DFT results

Compound; Space group; System; Method; Result; measured
chalcopyrite CdGeP2; I-42d, no. 122; (110) in-plane biaxial strain of +1.6%; DD-r2SCANH; "onset of strong absorption (10 per μm) 2.345 eV; reflectance at 589 nm 35.05 %; refractive index at 589 nm 3.888; extinction coefficient at 589 nm 0.230; refractive index at 193 nm 1.808; extinction coefficient at 193 nm 2.584"; unstrained CdGeP2 (chalcopyrite, I-42d): refractive index 3.15 (at 10600 nm)
Al3Co4GaHg4Rh4; P-43m, no. 215; at 1.5 GPa; r²SCAN; calculated band gap 0.00 eV; -
CuInTe2; Pmn21; -; HISS; calculated band gap 0.73 eV; CuInTe2 (chalcopyrite, I-42d): band gap 0.95 eV (298 K)
Sr2BiTaO6; Fm-3m; -; r²SCAN; volume 15.4 Å³ per atom; -
C8H26Al2N4; P-1; -; HSE06+D3(BJ); calculated band gap 4.97 eV; -
NiCd3; Pm-3m; -; PET-OMat-S (machine-learned potential); "longitudinal speed of sound in a polycrystal 3.515 km/s; transverse speed of sound in a polycrystal 1.311 km/s; elastic Debye temperature 168.4 K"; -
BaCuTe3Y; Cmcm, no. 63; -; PBEsol; "onset of strong absorption (10 per μm) 2.079 eV; reflectance at 589 nm 37.80 %; refractive index at 589 nm 4.128; extinction coefficient at 589 nm 0.502; refractive index at 193 nm 1.456; extinction coefficient at 193 nm 2.141"; -
C5GeSi4; P3m1, no. 156; at the lattice parameters of SnSi4C5; r²SCAN; "shear modulus (Hill average) 175.9 GPa; Young's modulus (Hill average) 388.6 GPa; elastic constant C11 426.6 GPa; elastic constant C12 55.12 GPa; elastic constant C13 16.08 GPa"; -